Computed values

Formula, Space group, Functional, Pd 4d orbital occupancy per atom, Centroid of the occupied Pd 4d PDOS (EF = 0) [eV], Cu 3d orbital occupancy per atom, Centroid of the occupied Cu 3d PDOS (EF = 0) [eV], Zn 3d orbital occupancy per atom, Centroid of the occupied Zn 3d PDOS (EF = 0) [eV]
Pd2CuZn3Ga3, P-62m, r²SCAN, 9.4, -3.67, 9.8, -3.65, 10, -7.76